DFT results

Within r2SCAN, LuAlF6 [R-3] is found to have a computed smallest direct gap of 7.66 eV.

Within r2SCAN, Be5B [P63/mmc] is found to have a D_calc of 2.04 g cm⁻³, a formation energy with respect to competing phases of 178 meV atom⁻¹, a cohesive energy per atom of 4.05 eV per atom and a density of states at the Fermi level of 0.21 per eV per atom. Measurements on Be5B (phase not stated) find a density of 2.1 g/cm³.

WOBrCl [C2/m] was studied in r2SCAN+rVV10, for the best-conducting or the mean polarisation, where its ħω at interband Im ε = 1 (best-conducting or mean polarization) equals 3.05 eV and its energy of the first plasmon for the polarisation of highest conductivity or averaged over polarisations equals 2.54 eV.

Within r2SCAN, ordered Na0.5Li1.5SO4 [P21] is found to have a total magnetic moment per atom of 0.00 Bohr magnetons per atom.

Within r2SCAN, RbGeSiH [P3m1] is found to have an atomic volume of 22.0 Å^3/atom.

KAgCd4As2 [R-3m] was studied in PBE, where its formation energy from the elements equals -0.20 eV per atom.

SrPd2Si2 [I4/mmm] was studied in r2SCAN, for the best-conducting or the mean polarisation, where its energy of the first plasmon for the polarisation of highest conductivity or averaged over polarisations equals 14.33 eV.

Within r2SCAN, MgTa3H8 [Pm-3m] is found to have a maximum zone-center phonon frequency without the nonanalytic correction of 1378 1/cm, a min. optical phonon freq. of 58 1/cm and a frequency of H vibrating in phase with its periodic images of 1217 1/cm.

Hg2MoO2F4 [C2] was studied in r2SCAN+rVV10, where its total magnetic moment per atom equals 0.00 Bohr magnetons per atom.

Within r2SCAN, from the optical spectrum, K2MgPd2 [P4/nmm] (wavelength: 633, thickness: 10) is found to have a Drude plasma frequency of 3.67 eV.

Within r2SCAN, LaInGeO [P4/nmm] is found to have a formation energy from the elements of -1.75 eV per atom.

Within r2SCAN+rVV10, ZrTe [P63/mmc] is found to have a solar absorptance αs (flat surface) of 50 %, a plasmonic quality factor −ε1/ε2 at 633 nm of 0.00, a reflectivity at 633 nm of 44 %, a daylight transmittance at a film thickness of 10 nm of 31 %, a polarization-dependent reflectance difference (633 nm) of 7 points and a mean imaginary relative permittivity ε″ due to interband transitions in the 800–2500 nm range of 29.8.

Tc3Al [P4/mmm] was studied in r2SCAN, where its formation energy from the elements equals -0.22 eV per atom.

Within PBEsol, for one domain at 0 K, ZnGa2ZrN4 [R3m] is found to have a magnitude of the longitudinal piezoelectric coefficient d33 along c of 1.4 pC/N.

potassium triselenide [Cmc21] was studied in HSE06 with spin-orbit coupling, where its computed band gap equals 1.49 eV.

Zr2OsN2 [I4/mmm] was studied in PBEsol, where its resistivity of a square wire of width 8 nm at 300 K equals 57.9 uOhm cm.